rhombohedral In3Ga2P2As3 (R3m, rhombohedral), under 2 GPa
functional: rev-vdW-DF2
volume: 25.2 Å³/atom

monoclinic ZrSi2N4 (Pm, monoclinic), -3.6% [010] uniaxial strain
functional: LDA
remark: doubtful: the k-points may have missed a band edge, or a crossing of bands
mean electron effective mass: 1.06 m_e

wurtzite MgTe (P63mc), at 3 GPa
functional: HSE06@PBE
calculated smallest direct gap: 3.650 eV
observed: MgTe (β, wurtzite, P63mc) at ambient pressure: band gap 3.49 eV (direct)

orthorhombic Eu5Pt2Ga3 (Cmcm, orthorhombic)
functional: PBE+U
lattice constant a: 14.11 Å
lattice constant b: 7.471 Å
lattice constant c: 10.82 Å

TiNbGeSi3 (C2), -0.5% uniaxial strain along [100]
functional: r2SCAN
density of states at the Fermi level: 0.247 states/eV per atom

trigonal ZnSiN2 (P3m1, trigonal)
functional: HSEsol
calculated band gap: 1.86 eV

trigonal HfZrS4 (P-3m1, trigonal), constrained to the HfTiS4 lattice
functional: GW (G0W0@LDA)
calculated smallest direct gap: 2.093 eV

orthorhombic YScInN3 (Imm2, orthorhombic), constrained to the YScGaN3 lattice
functional: WC
calculated band gap: 1.05 eV

monoclinic LiMnOF3 (P21, monoclinic)
functional: PBE+U
lattice constant a: 5.203 Å
lattice constant b: 4.918 Å
lattice constant c: 5.923 Å
β of the conventional cell: 115.0 °

monoclinic MgTiO3 (C2/m, monoclinic), +1% biaxial strain parallel to (001)
functional: rSCAN
hole mass (harmonic mean over directions): 2.462 m_e

orthorhombic Mg3PAs (Cmme, orthorhombic)
functional: PBE
longest distance from As to its first shell of neighbours: 2.701 Å

monoclinic Pb2SiN2Cl2 (C2/m, monoclinic), under 6 GPa
functional: HSE06@PBE
calculated band gap: 2.97 eV

defect chalcopyrite ZnIn2Se4
functional: r2SCAN
energy relative to the Aem2 structure: -10.76 meV/atom

tetragonal Ca4PBiO (I4mm, tetragonal)
functional: PBE
volume: 24.8 Å³/atom

brookite (TiO2)
functional: PBEsol
lattice constant a: 5.118 Å
lattice constant b: 9.169 Å
lattice constant c: 5.440 Å
density: 4.156 g/cm³
mean distance to the nearest neighbour: 1.875 Å
observed: a = 9.19 Å (oP24, on the paper's own axes), density 4.1 g/cm³ (brookite, mineral specific gravity)

SnSi4C3Ge2 (R3m), at 8 GPa
functional: PET-MAD-S 1.6 (machine-learned potential)
volume: 14.5 Å³/atom

orthorhombic Fe5Co2Pd2Ni (Amm2, orthorhombic), -1% [100] uniaxial strain
functional: PBEsol
lattice constant a: 2.660 Å
lattice constant b: 4.153 Å
lattice constant c: 21.51 Å
density: 9.345 g/cm³
mean distance to the nearest neighbour: 2.425 Å
shortest distance from Co to its first shell of neighbours: 2.321 Å

tetragonal Sr2RuHfO6 (P4/mmm, tetragonal), under 8 GPa
functional: MACE-MPA-0 (machine-learned potential)
volume: 12.9 Å³/atom

tetragonal InScN2 (P-4m2, tetragonal)
functional: PBE
elastic Debye temperature: 400.6 K

hexagonal HfWN2 (P-6m2, hexagonal)
functional: PBEsol
density: 15.26 g/cm³
mean distance to the nearest neighbour: 2.175 Å
lattice constant a: 2.942 Å
lattice constant c: 5.666 Å
mean distance from the W site to its 6 nearest neighbours: 2.136 Å

CdCrB3O7 (Cmme)
functional: r2SCAN
net magnetic moment: 0.00 μB/atom

rhombohedral CaCo4O8 (R-3m, rhombohedral)
functional: PW91
density of states within about 0.4 eV of the Fermi level: 0.550 states/eV per atom
spin polarisation near the Fermi level: -59.44 %
largest spin moment on one atom: 0.405 μB

orthorhombic AuPb4 (Ccce, orthorhombic), sheared by +4.5% between the [100] and [001] axes
functional: LAK
density of states within about 0.2 eV of the Fermi level: 0.469 states/eV per atom

orthorhombic HfSi (Cmcm, orthorhombic)
functional: PBEsol
density of states within about 0.4 eV of the Fermi level: 0.373 states/eV per atom